DFT results

(101) surface of α-cristobalite SiO2 with a single-silanol density of 4.9 nm⁻², Nb atom (in C16H41N4Nb; bonded to 4 N, and to O of the surface) of reacted Nb(NtBu)(NEt2)3 (turned into C16H41N4Nb (with H2 from the slab, on O)), at a coverage of 0.61/nm² | HSE06 ΔSCF on r2SCAN+rVV10 geometries (remark: not checked against measurements; other products may be lower; less sure for a transition metal in a compound) | core-level Nb 3d5/2 binding-energy shift (relative to Nb bonded to 4 N in gaseous Nb(NtBu)(NEt2)3): 1.73 eV